Simulation summary

With r²SCAN, we obtain for N₅Nb₃RuTa (#156) a calculated band gap of 0.00 eV.
With DD-RSH-CAM, we obtain for Be2SnGeP4 (I-4) (-0.5% biaxial strain in the (001) plane) a calculated band gap of 1.63 eV.
With HSEsol, we obtain for Cl₅NbRb₂Se (#107) (external pressure of 2 GPa) a calculated band gap of 2.35 eV.
Calculations on AuPd (#156) with LDA yield a calculated band gap of 0.00 eV.
Calculations on tungsten dinitride (#181) with HSE06 yield a calculated band gap of 1.60 eV.
With mBEEF, we obtain for CNRu₂W₂ (#44) a calculated band gap of 0.00 eV.
With HSE06, we obtain for lithium gallate (#166) a calculated band gap of 4.39 eV. As measured, LiGaO2 (Pna21) has a band gap of 5.2 eV.
With WC, we obtain for AlRh₂W (#139) a calculated band gap of 0.00 eV.